DFT results

formula	symmetry	theory	density of states at the Fermi level [per eV per atom]
Ca2MgNi3Ge4	P-4m2	DFT (r2SCAN)	0.47
Pd2Rh4Zr2B	I4/mmm	DFT (r2SCAN)	0.48